Within HSE06, H(i)^0 in intermetallic Ta5Pd (space group P4/mmm) (24-atom supercell, elemental reference states) (remark: doubtful: it includes the strain energy of another functional's geometry) is found to have a formation energy E_f of -0.49 eV.

Within r2SCAN, a sheet of LuScS2Br2 (space group Pmm2) (2 layers) (remark: doubtful) is found to have an ionization energy of 7.06 eV.

Within r2SCAN, intermetallic Ag3Cu2 (space group I4/mmm) (remark: doubtful) is found to have a DOS near EF (about ±0.4 eV) of 0.238 states/eV per atom.

The (110) surface of Ca3PbH2 (space group Cmcm) (13.9 Å film) was studied in r2SCAN, where its electron affinity (EA) equals 2.73 eV.

Within PBEsol, the (11-20) surface of HfZrC (space group P3m1) (4.9 Å film) is found to have a DOS near EF (about ±0.2 eV) of 0.999 states/eV per atom.

Within PET-OMat-S (machine-learned potential), intermetallic FeCu2Al4 (space group Fmmm) is found to have a V/N of 14.1 Å^3/atom.

Within PBEsol, intermetallic ScPdAuAg(100) (space group I-4m2) (8.0 Å thin film) is found to have a workfunction of 4.26 eV.

Within LDA, P(Se) (site 2 of 4) in niobium molybdenum selenide NbMo3Se8 (space group P-6m2) (1 of 24 replaced) is found to have a DOS near EF (about ±0.4 eV) of 0.328 states/eV per atom.

Within PET-OMAD-S (machine-learned potential), V(Zn)^0 in intermetallic Zr3Pd3Zn2Al (space group Amm2) (27-atom supercell, elemental reference states) is found to have a formation energy E_f of 1.86 eV.

Within HISS, a sheet of InGa5Te3Se3 (space group Cm) (1 layer) is found to have a computed smallest direct gap of 2.649 eV.

BaAgI3 (space group C2/m) was studied in HSE06, where its cell length a equals 15.33 angstrom, its unit cell dimension b equals 10.73 angstrom, its lattice parameter c equals 5.117 angstrom, its density equals 4.940 g/cm3, its average distance from each atom to its closest neighbor equals 2.978 angstrom and its conventional unit cell angle β equals 90.73 degrees.

Within r²SCAN+rVV10, the (110) surface of Pd3Zn2O8 (space group C2/m) (10.0 Å film) is found to have an ionization energy of 6.64 eV.

Within SevenNet-l3i5 (machine-learned potential), a sheet of Zr2TaSe6 (space group C2/m) (1 layer) (remark: doubtful: it includes the strain energy of another functional's geometry) is found to have a ΔEf of -1.13 eV per atom.

Within HSE06, Al5 As1 P1 Sb3(11-20) (space group R3m) (6.3 Å thin film) is found to have a computed band gap Eg of 0.67 eV.

Within LDA+SOC, the titanium niobium gallium carbide Ti2Nb2GaC3 (space group P63/mmc) is found to have a DOS near EF (about ±0.4 eV) of 0.458 states/eV per atom.

Nb(Os) in Br3 Cl1 Os1 (space group Cc) (1 of 6 replaced) was studied in rVV10, where its net spin magnetisation per cell equals 9 Bohr magnetons and its maximum site-projected spin moment equals 1.181 Bohr magnetons.

Within LDA, the (11-20) surface plane of gold indium antimonide AuInSb (space group P3m1) (6.1 Å thin film) is found to have a DOS near EF (about ±0.2 eV) of 0.372 states/eV per atom.

The (110) surface of SrScAgSSe2 (space group Cmcm) (11.5 Å film) was studied in PBEsol, where its ionization energy equals 4.91 eV.

Within PBEsol, intermetallic MnPt4Fe5 (space group P4/m) is found to have a V/N of 13.3 Å^3/atom.

The (0001) surface of Fe2Ga3 (space group P-3m1) (9.8 Å film) was studied in PBEsol, where its specific surface energy equals 1.84 J/m2.

Within HSE06, the (001) surface of LaNiGe2 (space group Cmcm) (8.4 Å film) (remark: doubtful: it includes the strain energy of another functional's geometry) is found to have a specific surface energy of 1.16 J/m2.

Within PBEsol, intermetallic UHg2 (space group P6/mmm) is found to have a magnetic moment per atom of 1.08 μB per atom.

intermetallic Ta2MoGa(110) (space group P4/mmm) (9.4 Å thin film) was studied in LDA (VWN), where its DOS near EF (about ±0.2 eV) equals 0.751 states/eV per atom.

Within HSE06, Y(Pt)^0 in intermetallic YPt2Cu (space group P4/mmm) (periodic cell with 32 atoms) is found to have a DOS near EF (about ±0.4 eV) of 0.243 states/eV per atom.

A free-standing 2D crystal of beta-copper iodide (space group P-3m1) (2L) was studied in rVV10, where its energy of cleavage equals 0.34 J/m2.

Within r2SCAN, Ba3Sr3SnPb2Ge3 (space group C2) is found to have a V/N of 35.0 Å^3/atom.

Cd1 Ge1 Li2 S4 (space group Fmm2) was studied in r2SCAN, where its cell length a equals 7.830 angstrom, its unit cell dimension b equals 7.842 angstrom, its lattice parameter c equals 11.01 angstrom, its density equals 3.213 g/cm3, its average distance from each atom to its closest neighbor equals 2.311 angstrom and its mean separation ⟨d⟩ between cadmium and its 4 closest neighbors equals 2.564 angstrom.

Within HSE06, Sn4Hg2Se3Te3 (space group Pm) is found to have a strong optical absorption onset E_onset at 10 μm⁻¹ of 1.448 eV, a R at 589 nm of 49.63 %, a refractive index at 589 nm of 4.201, an imaginary part of the refractive index at 589 nm of 2.512, a refractive index at 193 nm of 1.317 and an imaginary part of the refractive index at 193 nm of 1.701.

Within SOGGA, Ge substituting for Si (3-fold site) in CeCoSi2 (space group Cmcm) (1 in 16) (remark: doubtful: the result may have an error that comes from the set-up or the analysis) is found to have a DOS near EF (about ±0.4 eV) of 1.135 states/eV per atom.

The (001) surface plane of barium scandium oxide Ba2ScO4 (space group I4/mmm) (6.6 Å thin film) was studied in HSE06, where its workfunction equals 4.59 eV.

chalcopyrite silver aluminium telluride was studied in HSE06, where its computed largest Eg near the Fermi energy equals 2.110 eV and its computed gap between the highest occupied and lowest unoccupied levels equals 2.110 eV. Experimentally, it has a band gap of 2.2 eV (chalcopyrite).

Within rVV10, At1 Br3 (space group Cmc21) is found to have a ΔEf of -0.47 eV per atom.